Simulation summary

indium gallium zinc oxide (InGaZnO4) (P2/m), manganese at the gallium position (Mn_Ga), Ga and Zn ordered in rows, charge 0, spin 2, about Cs symmetry, nucleus: In with 6 O at 2.14 to 2.25 Å, 3.63 Å from the atom with the most spin, mean of 2 alike by DFT-HSE06 (remark: the sign means little, as η is near 1) => NQCC of ¹¹⁵In -160 MHz, quadrupole asymmetry parameter 0.98
bixbyite diindium trioxide (Ia-3), chromium at the indium position (Cr_In), charge +1, spin 1, on the In site with 6 O at a mean 2.19 Å, about C2 symmetry, nucleus: In with 6 O at 2.16 to 2.30 Å, 3.35 Å from the atom with the most spin, mean of 2 alike by DFT-HSE06 => NQCC of ¹¹⁵In 198 MHz, quadrupole asymmetry parameter 0.29, net spin within the atom's Voronoi cell 0.004 electrons, local s-channel spin population (PAW-sphere projection) 0.003 electrons, l = 1 component of the spin population in the atom's PAW sphere 0.002 electrons